Simulation summary

r2SCAN gives a (001)-oriented CsVSe$_{2}$ surface (C2/c, #15) (8.0 Å film) an E$_{vac}$ − E$_{VBM}$ of 4.2 eV.
r²SCAN+D3(BJ)-ATM gives a (11$\bar{2}$0)-oriented ordered Mg$_{0.5}$Cd$_{0.5}$Se$_{0.5}$Te$_{0.5}$ surface (R3m, #160) (4.4 Å film) an E$_{vac}$ − E$_{VBM}$ of 6.1 eV.
HSE06 gives a neutral selenium monovacancy (V$_{\mathrm{Se}}$) (6-fold site) in a sheet of Mg$_{2}$Al$_{2}$S$_{2}$Se$_{3}$ (36-atom cell) an E$_{vac}$ − E$_{VBM}$ of 3.2 eV.
TPSS gives a (100)-oriented SrCaMgAsSb surface (Cmc2$_{1}$, #36) (9.0 Å film) an E$_{vac}$ − E$_{VBM}$ of 3.7 eV.